NF<sub>3</sub> adsorbed on TiN(111) terminated by a NH monolayer that continues the N sublattice, molecularly adsorbed at 1.08 per nm² | r2SCAN+rVV10 (remark: an idealized termination; at best metastable, as a reacted form is lower in r2SCAN+rVV10) | minimum non-bonding separation of adsorbate F from surface H: 2.58 Å | largest Δd(F-N) on adsorption: 0.002 Å
CF4 adsorbed on Si0.5Ge0.5(100), with OH on each dimer's Si and H on its Ge, on alternate sides of the row, coverage 0.82 per nm², intact | r2SCAN+rVV10 (remark: one random arrangement of the alloy) | minimum non-bonding separation of adsorbate F from surface H: 2.21 Å | largest Δd(C-F) on adsorption: 0.016 Å